Computed values

| Formula | System | Method | Remark | net Rh GPC at 400 °C [atoms/nm²] |
|---|---|---|---|---|
| thermal ALD of Rh on Rh(100) using Rh(acac)(cod) and O2 | doses: 10 Pa for 2 s then 100 Pa for 10 s, with 5 s purges, acac: acetylacetonate, cod: 1,5-cyclooctadiene | a mean-field microkinetic model on RPBE//rev-vdW-DF2 (worse than guessing on published processes) | this model missed its lab check; the model has no sink for the precursor's carbon, so any that stays limits growth; saturation is unsure, as dense layers rebuild the surface; etching; that may be false, as this functional puts deposition too far uphill; the outcome rests on a by-product's vapour pressure, which is very unsure; etching may be this functional's error | -2.2 |